Computed values

| Compound | Case | Method | Remark | E$_{IS}$ − E(DB⁰) − E(HCl, gas) [eV] |
|---|---|---|---|---|
| a Si dangling bond (backed by two Si and one O) near the interface of SiO2 on Si(001) | 1.2 Å into the Si from interface 1, total charge 0, reaction: Si• + HCl → Si-Cl + H | DFT-r2SCAN | one path at one site in one model; the released atom ends up bonded, not free; an end point may not be fully relaxed; the path dips below its start; not checked against measurements | 0.32 |